r2SCAN and r2SCAN+rVV10 predicts that MoWSe4 (P-3m1) has a high-frequency dielectric constant of 12.3, an ionic part of the relative permittivity of 0.22, an optical index n of 3.51, a Δn of 1.338, a sub-bandgap reflectance of 0.309 and an electronic contribution to the polarizability of 23.4 Å³ per formula unit. r2SCAN+rVV10 gives TlAuCl4 (C2/c) a computed lowest direct bandgap including spin-orbit interaction of 1.67 eV.